DFT results

Within optB88-vdW, Nb3BC (Pmc21, No. 26) (remark: doubtful: it includes the strain energy of another functional's geometry) is found to have a mixing energy relative to Nb3B2 and Nb3C2 in the P4/mbm structure of 4.023 meV atom⁻¹.